compound & case & theory & remark & activation energy for reaction out of the adsorbed state from the Arrhenius equation at 250 °C [eV] & log10 of the forward prefactor in s⁻¹ at 250 °C, with the adsorbed state as the initial state & decadic logarithm of the rate coefficient in s⁻¹ for reaction out of the adsorbed state at 250 °C \\
\hline
clean (100)-oriented TiN surface & reaction [C4H9S]* + CCTBA → [C4H9S]Co2(CO)5(C6H10)* + CO (CCTBA = dicobalt hexacarbonyl tert-butylacetylene) at a full inhibitor layer of butanethiol (bound by BuSH → C4H9S* + ½ H2; 5.6 per nm²), less one molecule per cell,, 1.78 nm² surface unit cell, gas-phase pressure of 10 Pa & transition-state theory on r²SCAN+rVV10 & not checked against measurements; a structure isn't fully relaxed; from a constrained structure, not a true saddle; its electronic state is in doubt; the reference layer relaxed to a lower form; with estimated vibrations & 4.58 & 12.9 & -31.2 \\